Computed values

[LDA] AlGaSb₂ in Cm, uniaxial strain ∥ [001]: -0.8%: unit-cell parameter a = 16.03 angstrom, lattice parameter b = 4.308 angstrom, unit cell dimension c = 10.18 angstrom, crystallographic density Dx = 5.010 g/cc, ⟨dNN⟩ = 2.626 angstrom, shortest Ga–neighbor distance in the first coordination shell = 2.616 angstrom